Simulation summary

- Ga2Mg (No. 227), neutral Mg vacancy, supercell size: 48 atoms: BLYP (remark: doubtful) N(E) within ~0.4 eV of E_F 0.448 states/eV per atom
- Fe3Co2Pt4Ni (Pmm2), (110) surface, 4.3 Å film: MACE-MPA-0 (machine-learned potential) (remark: doubtful) specific surface energy 1.72 J m⁻²
- V8Mo3WNi4 (I4/mmm): DFT-HSE06 computed band gap 0.00 eV
- AlIn4N2As3 (No. 160), (11-20) surface, slab thickness = 7.8 Å: DFT-PBEsol specific surface energy 0.43 J m⁻²
- La3Bi2Se (P-3m1): DFT-r2SCAN bulk modulus B_0 57 GPa
- AlZn3Ca2 (No. 194), (10-10) surface, slab thickness = 4.8 Å: DFT-r2SCAN average nearest-neighbor distance ⟨d_NN⟩ 2.791 Å, slab thickness between the outermost nuclei 3.602 Å, minimum interatomic distance 2.610 Å
- Rb2TeBr2Cl2I2 (No. 12): DFT-PBEsol bulk modulus B_0 10 GPa
- Pd3PtZn2 (P4/mmm): r2SCAN+SOC N(E) within ~0.4 eV of E_F 0.526 states/eV per atom
- Ga5Al2Sb7 (Cm): DFT-HSE06 computed largest energy gap near the Fermi level 0.943 eV, computed E_LUMO − E_HOMO 0.943 eV
- SrRu2GeP (I4mm): DFT-PBEsol N(E) within ~0.4 eV of E_F 0.460 states/eV per atom
- AgPdSr2, (110) slab, ≈13 Å thick, Ag → Li substitution at the outermost Ag sites: DFT-r2SCAN (remark: doubtful) N(E) within ~0.2 eV of E_F 0.552 states/eV per atom
- ZrBaN2 (No. 129): DFT-PBEsol mean atomic volume 17.8 A^3/atom
- HfCo2Si2 (No. 139), Pt-on-Co substitution, 1 in every 10 substituted: vdW-DF2 ΔE_sub 0.23 eV
- CdCu2SiS2Te2 (No. 5): mBEEF computed largest energy gap near the Fermi level 1.073 eV, computed E_LUMO − E_HOMO 1.073 eV
- ZrHf6N7 (No. 12), neutral Zr antisite on the Hf site (site 3 of 3), supercell size: 42 atoms: DFT-HSE06 N(E) within ~0.4 eV of E_F 0.268 states/eV per atom
- La4CoBi2 (I4/mmm), (100) surface, 12.4 Å film: SevenNet-l3i5 (machine-learned potential) specific surface energy 0.32 J m⁻²
- zircon-type ZrSiO4, Au-on-Zr substitution, 1 in every 6 substituted: DFT-HSE06 computed largest energy gap near the Fermi level 3.684 eV; vs observed: undoped ZrSiO4 (body-centred tetragonal, I41/amd): band gap = 6.5 eV (approximate)
- TiHf2Se3Te3 (No. 156), neutral Te vacancy (site 3 of 3), supercell size: 36 atoms: r2SCAN+D3(BJ) mean outward displacement of first-shell atoms from the defect site 0.338 Å, max. displacement of host atoms 0.366 Å
- SrAsH (P21/m), neutral As vacancy, 48-atom cell, from the pure elements: mBEEF (remark: doubtful: it includes the strain energy of another functional's geometry) energy of formation 2.12 eV
- V6HfGe6 (No. 191), Mo-on-vanadium substitution, 1 in every 18 substituted: WC computed E_LUMO − E_HOMO 0.000 eV
- hexagonal tantalum disilicide, Re-on-Ta substitution, 1 in every 18 substituted: r2SCAN+SOC N(E) within ~0.4 eV of E_F 0.274 states/eV per atom
- Sn2Ir2Zn (No. 164), (10-11) surface, slab thickness = 12.4 Å: DFT-PBEsol computed band gap 0.00 eV
- Zn5MgSTe3Se2 (No. 6): DFT-r2SCAN formation energy -0.78 eV/atom
- LaC8 (No. 191): DFT-PBEsol N(E) within ~0.2 eV of E_F 0.194 states/eV per atom
- tungsten trioxide (WO3) (No. 193), N-on-O substitution (next to 1 W), 1 in every 18 substituted: DFT-r2SCAN (remark: doubtful) ΔE_sub 4.96 eV
- Ni2PtCo3, (100) slab, thickness t ≈ 11 Å (ordered-cell indices), Pd substitution at the outermost Ni sites: DFT-r2SCAN work function φ 4.53 eV
- HfW2O8 (P-3m1), Ta substituting for W, 1 in 6: r2SCAN+D3(BJ)-ATM computed largest energy gap near the Fermi level 4.086 eV, computed E_LUMO − E_HOMO 0.000 eV
- LaY2Sc2 (P4/mbm), (101) surface, 11.5 Å film: DFT-r2SCAN specific surface energy 1.06 J m⁻²
- MoVNb2 (No. 225), (110) surface, slab thickness = 8.9 Å: DFT-PBEsol specific surface energy 2.59 J m⁻²
- Pb3CoZr5 (No. 193), Pt-on-Co substitution, 1 in every 4 substituted: DFT-PBEsol N(E) within ~0.4 eV of E_F 0.872 states/eV per atom
- ScY4La4 (No. 139), (001) surface, slab thickness = 5.1 Å: DFT-HSE06 (remark: doubtful) N(E) within ~0.2 eV of E_F 1.208 states/eV per atom
- Pd5Au2Cu (Pbam), neutral Pd vacancy (site 1 of 3), 32-atom cell, from the pure elements: DFT-PBEsol energy of formation 1.38 eV